First-principles data

Formula, Symmetry, Case, Functional, Remark, Result
GaAl3S4I4, "Cm, no. 8", -, HSE06+D3(BJ), -, hole effective mass (harmonic mean over directions) 0.720 m_e; Hill shear modulus 14.14 GPa; aggregate Young's modulus Y (VRH) 34.82 GPa; maximum zone-centre vibrational frequency of the computational cell 452.6 cm⁻¹; ΔE_mix vs. Pmn21 GaSI and Pmn21 AlSI 0.429 meV atom⁻¹; VRH Poisson's ratio 0.231
Nb4TaSi3, "I4/mcm, no. 140", -, PET-OMat-S (machine-learned potential), -, elastic stiffness coefficient c44 71.80 GPa; VRH Poisson's ratio 0.278; polycrystalline longitudinal sound velocity 6.216 km/s; polycrystalline transverse sound velocity 3.448 km/s; Debye temperature (elastic) 451.5 K
Sn7LiRh4, "Imma, no. 74", far pair, PBEsol, -, D(E) averaged from about 0.4 eV below to about 0.4 eV above EF 0.428 states/eV per atom
Pd4Pt3Hf, "Immm, no. 71", "(010) surface, 4.0 Å film", r2SCAN+SOC, doubtful: it includes the strain energy of another functional's geometry, surface energy γ 2.0 J/m^2
Pt2Sn3, R-3c, "(11-20) surface, 10.2 Å film", MACE-MPA-0 (machine-learned potential), -, surface energy γ 0.8 J/m^2
Al2Fe3B2, "Cmmm, no. 65", "(110) surface, 5.7 Å film", r2SCAN, -, D(E) averaged from about 0.2 eV below to about 0.2 eV above EF 0.463 states/eV per atom; spin polarization around the Fermi energy -6.75 %; maximum atom-resolved spin moment 2.518 μB
IrK2O4, "C2/m, no. 12", -, r2SCAN+D3(BJ), doubtful: it includes the strain energy of another functional's geometry, ΔEf -1.3 eV per atom
In6Ti5, "Immm, no. 71", "(001) surface, 13.2 Å film", PBEsol, -, calculated bandgap energy 0.0 eV
Sn2CdPbS4, "Pm, no. 6", "sheet, 1 layer", LDA, doubtful: it includes the strain energy of another functional's geometry, ΔEf -0.5 eV per atom
Zn3PdY3Ge2, "P-62m, no. 189", "(10-10) surface, 17.8 Å film", PBEsol, -, surface energy γ 1.5 J/m^2
VLiF6, "C2/m, no. 12", -, PBEsol, -, length of lattice vector a 9.219 Å; b-axis lattice constant 5.383 Å; cell parameter along the c axis 5.323 Å; lattice angle β of the conventional cell 125.3 °
MgCoCuO4, Imma, "neutral Co vacancy, 28-atom cell", HISS, -, calculated width of the largest electronic gap close to EF 0.667 eV; calculated electronic gap between occupied and empty levels 0.667 eV; net spin magnetisation per cell 11 μB; maximum atom-resolved spin moment 1.143 μB
NiScLaP2, "P6_3mc, no. 186", -, r2SCAN, -, length of lattice vector a 4.024 Å; cell parameter along the c axis 13.57 Å; ρ_calc 5.315 g cm⁻³; average nearest-neighbor distance 2.567 Å; minimum atomic pair distance r_min 2.376 Å
Zr2YCa3N6, -, "(010) film, about 10 Å thick ({11-20} on the underlying hexagonal axes)", GAM, -, D(E) averaged from about 0.2 eV below to about 0.2 eV above EF 0.642 states/eV per atom
Li4SeO5, "C2/c, no. 15", -, mBEEF, -, calculated width of the largest electronic gap close to EF 3.363 eV; calculated electronic gap between occupied and empty levels 3.363 eV
Ga8Te5S3, "P3m1, no. 156", "N replacing S (site 2 of 3), 1 in 9", rVV10, -, calculated electronic gap between occupied and empty levels 0.000 eV